Crystal & Symmetry & Method & Result \\
\hline
Sr3Ga2Ge2 & C2/m & r²SCAN & states at the Fermi level per eV per atom of its element (Sr 4d) 0.34; states at the Fermi level per eV per atom of its element (Ga 4s) 0.032; states at the Fermi level per eV per atom of its element (Ga 4p) 0.34; states at the Fermi level per eV per atom of its element (Ge 4s) 0.022; states at the Fermi level per eV per atom of its element (Ge 4p) 0.34 \\
tetragonal CeAg2UO2Se2 & P4mm & r²SCAN & states at the Fermi level per eV per atom of its element (Se 4p) 0.085 \\
trigonal MnTeS & P3m1 & r2SCAN+rVV10 & states at the Fermi level per eV per atom of its element (Mn 3d) 0.26; states at the Fermi level per eV per atom of its element (Te 5s) 0.008; states at the Fermi level per eV per atom of its element (Te 5p) 0.39; states at the Fermi level per eV per atom of its element (S 3p) 0.38 \\
antiperovskite Mn3PdN & - & r²SCAN & states at the Fermi level per eV per atom of its element (Mn 3d) 0.43; states at the Fermi level per eV per atom of its element (Pd 4d) 0.15; states at the Fermi level per eV per atom of its element (N 2p) 0.058 \\